{"compound": "SrCu2AlSi", "space_group": "Imm2, No. 44", "method": "r2SCAN meta-GGA", "occupation n_3d per Cu atom": 9.8, "DOS-weighted average of E − E_F over occupied Cu 3d states [eV]": -3.12, "occupation n_3p per Al atom": 2.5, "DOS-weighted average of E − E_F over occupied Al 3p states [eV]": -3.09, "occupation n_3p per Si atom": 3.5, "DOS-weighted average of E − E_F over occupied Si 3p states [eV]": -2.83}
{"compound": "Fr4CrTe4", "space_group": "I-42m", "method": "r²SCAN+rVV10", "effective mass of electrons in the (001) plane [m0]": 6.1, "electron effective mass along the c axis [m0]": 2.5}
{"compound": "ScHfZrCu", "space_group": "P4mm, No. 99", "method": "r2SCAN meta-GGA", "nearest-neighbour Hf–Cu distance [angstrom]": 2.78, "nearest-neighbour Sc–Cu distance [angstrom]": 2.83, "nearest-neighbour Hf–Zr distance [angstrom]": 3.11}
{"compound": "NaBaIrF6", "space_group": "P312, No. 149", "method": "HSE06 hybrid DFT", "calculated bandgap energy [eV]": 4.73}
{"compound": "Y5Rh4Ga", "space_group": "P4/mmm, No. 123", "method": "r2SCAN meta-GGA", "mean atoms-in-molecules (AIM) basin volume for Y [Å³]": 15.0, "mean atoms-in-molecules (AIM) basin volume for Rh [Å³]": 25.9, "mean atoms-in-molecules (AIM) basin volume for Ga [Å³]": 26.6}
{"compound": "Mn2FeRh", "space_group": "I-4m2, No. 119", "method": "r2SCAN meta-GGA", "electronic DOS at the Fermi energy [per eV per atom]": 0.46}
{"compound": "V2Te2O9", "space_group": "Fdd2, No. 43", "method": "r2SCAN meta-GGA", "CBM effective mass [m0]": 8.50}
{"compound": "ordered YPt2Ga1.5Al0.5", "space_group": "P-4m2, No. 115", "method": "r2SCAN meta-GGA", "ħω_p [eV]": 4.19, "v_F,rms [×10⁵ m/s]": 4.51, "λ × ρ_0 [×10⁻¹⁶ Ω m²]": 14.6, "minimum plasma frequency [eV]": 2.59, "largest principal plasma frequency [eV]": 4.80, "figure of merit ρλ along the optimal transport axis [×10⁻¹⁶ Ω m²]": 11.3}
{"compound": "Pd7O8", "space_group": "Pm-3", "method": "HSE06 hybrid DFT", "calculated bandgap energy [eV]": 0.00}
{"compound": "Zr2NiAl3", "space_group": "R-3m, No. 166", "method": "r2SCAN meta-GGA", "nearest-neighbour Ni–Al distance [angstrom]": 2.57, "nearest-neighbour Zr–Al distance [angstrom]": 2.99}
{"compound": "Y6PtCu2", "space_group": "Immm", "method": "r2SCAN meta-GGA", "C_abs/V of a small sphere in water (400–700 nm) [μm²/μm³]": 22, "C_abs/V of a small sphere in water (700–1350 nm) [μm²/μm³]": 5.2}
{"compound": "Ba4Pd2O", "space_group": "I4/mmm, No. 139", "method": "r2SCAN meta-GGA", "wavelength of the reflectance dip [nm]": 440, "R_min at the reflectivity dip [%]": 35}